DFT results

VS [P-6m2], In substituting for V, 1 in 18
functional: LDA
remark: doubtful: it includes the strain energy of another functional's geometry
substitution energy: 4.84 eV

monoclinic ZnIn₆P₅As₂ [C2], close pair
functional: GFN1-xTB (tight binding)
interaction energy of the pair (negative for attraction): 0.386 eV

orthorhombic AgInS₂(100) surface [Pmn2₁], 8.2 Å film
functional: BEEF-vdW
electron affinity: 4.82 eV

tetragonal Hf₅Se₄ [I4/m], Br on the Se site, 1 in 12
functional: r2SCAN
density of states within about 0.4 eV of the Fermi level: 0.437 states/eV per atom

cubic MgMnRhPt [F4̄3m]
functional: HSE06
density of states within about 0.2 eV of the Fermi level: 0.222 states/eV per atom
spin polarisation near the Fermi level: -22.98 %
largest spin moment on one atom: 4.259 μB

SrIrNiSb₂, thin film exposing the (100) face, about 11 Å thick (on the ordered crystal's own axes), with Co for the outermost Ir
functional: PBEsol
density of states within about 0.2 eV of the Fermi level: 0.740 states/eV per atom
spin polarisation near the Fermi level: -13.53 %
largest spin moment on one atom: 0.610 μB

tetragonal ordered Ag₂Te₀.₅Se₂.₅ [I4/m]
functional: r2SCAN
reflectance at 589 nm: 53.08 %
refractive index at 589 nm: 2.949
extinction coefficient at 589 nm: 3.090
refractive index at 193 nm: 1.111
extinction coefficient at 193 nm: 1.588

YAgOSe [R-3m], (11-20) surface, 3.9 Å film
functional: PBEsol
surface energy: 0.59 J/m2

orthorhombic MoNi₂ [Cmcm]
functional: PBEsol
volume: 11.9 Å³/atom

Zr₆CuAs₂, thin film exposing the (101̄0) face, about 13 Å thick (on the ordered crystal's own axes), with Hf for the outermost Zr
functional: PBEsol
mean distance to the nearest neighbour: 2.708 Å
height between the outermost atoms: 10.95 Å
distance from a replaced site to the nearest atom of the rest of the film: 2.750 Å

rhombohedral Ta₂NiAl₃ [R3̄m]
functional: r2SCAN
computed band gap: 0.00 eV

In4Te3S [Fmm2]
functional: LDA
remark: doubtful: the cell and its end members may not have kept one structure
energy of mixing from InTe and InS in the I4/mcm structure: 19.37 meV/atom